With r²SCAN, we obtain for BaSr2Ga2Sn2 (Immm, no. 71) a Sn 5s PDOS per atom integrated over occupied states of 1.5, a centroid of the occupied Sn 5s PDOS (E_F = 0) of -7.19 eV, a Sn 5p PDOS per atom integrated over occupied states of 3.6 and a centroid of the occupied Sn 5p PDOS (E_F = 0) of -1.79 eV.